Computed values

crystal  symmetry  system  measured  functional  remark  result
Ag2AlGaSe4  I-4  -  -  PET-MAD-S 1.6+D3(BJ) (machine-learned potential)  -  shear modulus (Hill average) 17.02 GPa; Young's modulus (Hill average) 46.40 GPa; elastic constant C11 75.05 GPa; elastic constant C12 50.77 GPa; elastic constant C13 48.78 GPa; elastic constant C33 63.88 GPa
KBiSTe  No. 8  -  -  HSE06  -  energy relative to the R3m order with 33% unlike pairs 74.33 meV/atom
Mg2IrO4  P2/m  -  -  PBEsol  doubtful  formation energy -1.67 eV/atom
Hf4ZrSe10  -  two-dimensional crystal, +1.5% equibiaxial in-plane strain  -  optPBE-vdW  -  hole mass (harmonic mean over directions) 0.192 m_e
MgCdGe2As4  P1  -  -  HSE06  -  formation energy -0.25 eV/atom
BeHg4S5  No. 160  -  -  PBEsol  -  formation energy -0.26 eV/atom
Nb2W3TiC6  P4mm  -  -  PET-OMat-S (machine-learned potential)  -  shear modulus (Hill average) 163.7 GPa; Young's modulus (Hill average) 417.6 GPa; elastic constant C11 528.4 GPa; elastic constant C12 262.4 GPa; elastic constant C13 171.4 GPa; elastic constant C33 535.9 GPa
Ta2SnO6  C2/c  -2% uniaxial strain along [010]  -  HSE06  -  longest distance from Ta to its first shell of neighbours 2.144 Å; mean transverse strain 0.706 %
BaAgBi  No. 194  -  -  M06-2X  doubtful  calculated band gap 2.31 eV
Pt5TiGe3  Amm2  -  -  PBEsol  -  volume 15.6 Å³/atom
Mn3Fe3Pd2Ni4  No. 10  -  -  PBEsol  -  volume 12.1 Å³/atom
ZnCu3O4  No. 223  -  -  PBEsol  -  formation energy -0.73 eV/atom
niobium(V) oxytriiodide  No. 5  -  -  BEEF-vdW  -  calculated smallest direct gap 0.823 eV
Cu5Al6  No. 71  -  -  r²SCAN+rVV10  -  volume 13.5 Å³/atom
Zr3C  No. 182  -  -  PBEsol  -  shear modulus (Hill average) 54.52 GPa; Young's modulus (Hill average) 143.5 GPa; elastic constant C11 209.3 GPa; elastic constant C12 91.02 GPa; elastic constant C13 88.99 GPa; elastic constant C33 214.7 GPa
TiSn4C5  P3m1  -  -  r2SCAN  -  volume 15.5 Å³/atom
LiO2I  C2/c  -  -  PBEsol  -  extinction coefficient at 193 nm 1.173
LiCaCl3  No. 36  [001]–[010] shear strain: +1.12%  -  rev-vdW-DF2  -  calculated band gap 5.32 eV
MgNi2  Pnma  -  MgNi2 (P63/mmc): formation enthalpy = -13.5 kcal/mol (298 K)  r²SCAN+rVV10  -  formation energy 0.01 eV/atom
MgZn5S6  P3m1  -  -  GLLB-SC  -  calculated band gap 3.87 eV
RhRu6  No. 166  -  -  PBEsol  -  bulk modulus 336 GPa
Li2PbSnS2Se2  P-421m  -  -  HSE06  -  formation energy -0.86 eV/atom
CoCu3  No. 221  -  -  PBEsol  -  lowest optical phonon at the zone centre (negative if imaginary) 178.7 cm⁻¹
Hg4P2BrCl  No. 82  -  -  PBEsol+D3(BJ)  -  calculated smallest direct gap 0.664 eV